{"compound": "Co3Au3Sn2", "space_group": "P-6m2", "method": "PET-OMat-S (machine-learned potential)", "C44 [GPa]": 45.39, "Poisson's ratio (Hill)": 0.419}
{"compound": "ScInN2", "space_group": "P4/mmm, no. 123", "method": "PET-MAD-S 1.6 (machine-learned potential)", "C44 [GPa]": 134.7, "Poisson's ratio (Hill)": 0.236, "longitudinal sound speed in the polycrystalline material [km s⁻¹]": 7.469, "transverse acoustic velocity vT in polycrystalline form [km s⁻¹]": 4.390, "elastic Debye temperature θD [K]": 633.1}
{"compound": "SnSi5C4Ge2", "space_group": "P3m1, no. 156", "method": "PET-OMat-S (machine-learned potential)", "C44 [GPa]": 46.21}
{"compound": "cubic MoC", "space_group": "Fm-3m", "system": "at 3 GPa", "method": "DFT-PBEsol", "C44 [GPa]": 123.5, "Poisson's ratio (Hill)": 0.296, "longitudinal sound speed in the polycrystalline material [km s⁻¹]": 8.239, "transverse acoustic velocity vT in polycrystalline form [km s⁻¹]": 4.433, "elastic Debye temperature θD [K]": 682.5, "experimental value": "MoC (hexagonal) at ambient pressure: Poisson's ratio = 0.204; MoC (phase not stated) at ambient pressure: Debye temperature = 620 K"}
{"compound": "Ga2In2AsSb3", "space_group": "R3m, no. 160", "method": "PBE+D3(BJ)", "C44 [GPa]": 22.27, "Poisson's ratio (Hill)": 0.296, "calculated Vickers hardness (empirical relation) [GPa]": 3.350, "longitudinal sound speed in the polycrystalline material [km s⁻¹]": 3.737, "transverse acoustic velocity vT in polycrystalline form [km s⁻¹]": 2.011, "elastic Debye temperature θD [K]": 213.7}
{"compound": "Nb2TlCsO7", "space_group": "P4/mmm, no. 123", "method": "MACE-MPA-0 (machine-learned potential)", "C44 [GPa]": 5.85}
{"compound": "Mg4HgTe5", "space_group": "I-4, no. 82", "method": "PET-OMat-S (machine-learned potential)", "C44 [GPa]": 14.91, "Poisson's ratio (Hill)": 0.359, "longitudinal sound speed in the polycrystalline material [km s⁻¹]": 3.249, "transverse acoustic velocity vT in polycrystalline form [km s⁻¹]": 1.523, "elastic Debye temperature θD [K]": 156.1}
{"compound": "WHfC", "space_group": "P3m1, no. 156", "method": "PET-OMat-S (machine-learned potential)", "C44 [GPa]": 91.01, "Poisson's ratio (Hill)": 0.297, "longitudinal sound speed in the polycrystalline material [km s⁻¹]": 4.936, "transverse acoustic velocity vT in polycrystalline form [km s⁻¹]": 2.654, "elastic Debye temperature θD [K]": 364.8}